DFT results

CuLi$_{4}$NBr$_{2}$ (Immm) by MACE-MPA-0+D3(BJ) (machine-learned potential) → formation enthalpy -1.07 eV/atom
AlCdCrF$_{6}$ (P312) by r²SCAN → formation enthalpy -2.42 eV/atom